zinc silicon nitride (P2$_1$/c), at p = 5 GPa / DFT (PBE) (remark: doubtful: it includes the strain energy of another functional's geometry) / H − H(R3m): -210.8 meV atom⁻¹
Cu$_2$MnSn (Cmcm) / DFT (r2SCAN) / longest Cu bond length in the first coordination shell: 3.027 angstrom
C$_5$GeSi$_4$ (I-4m2) / DFT (PBE) (remark: without LO-TO splitting) / highest-frequency Γ mode without LO–TO splitting: 895 cm^-1
Mg$_3$O$_4$Zn (R-3m) / SevenNet-l3i5+D3(BJ) (machine-learned potential) / E$_f$: -2.47 eV atom⁻¹